{"formula": "monoclinic HfO2", "sg": "P21/c", "case": "Ba on Hf's site next to Nb on Hf's site, charge 0, spin 1/2, about C1 symmetry, nucleus: Hf with 7 O at 1.97 to 2.46 Å, 2.26 Å from the atom with the most spin", "xc": "DD-PBE0 on HSE06 geometries", "remark": "this charge is never the stable one", "Voronoi atomic spin population ρ [electrons]": -0.013}
{"formula": "cassiterite (O2Sn)", "case": "mercury at the tin position (HgSn), charge -1, spin 1/2, about C2h symmetry, nucleus: Sn with 6 O at 2.03 to 2.08 Å, 3.72 Å from the atom with the most spin, mean of 2 alike", "xc": "DD-PBE0 on HSE06 geometries", "Voronoi atomic spin population ρ [electrons]": 0.001}
{"formula": "4H-CSi", "case": "fluorine interstitial neighboring chlorine at the carbon position (F_i–Cl_C), 4H polytype, charge -1, spin 1/2, on the hexagonal site of C, about C1 symmetry, nucleus: C with 4 Si at 1.87 to 1.89 Å, 4.39 Å from the atom with the most spin", "xc": "r2SCAN on HSE06 geometries", "Voronoi atomic spin population ρ [electrons]": 0.015}
{"formula": "monoclinic O2Zr", "case": "manganese at the zirconium position (MnZr), charge +2, spin 1/2, about C1 symmetry, nucleus: Mn with 6 O at 1.84 to 2.00 Å, part of the defect and with the most spin", "xc": "r2SCAN on HSE06 geometries", "remark": "the ground state is unsure; may be spin-contaminated", "Voronoi atomic spin population ρ [electrons]": 2.850}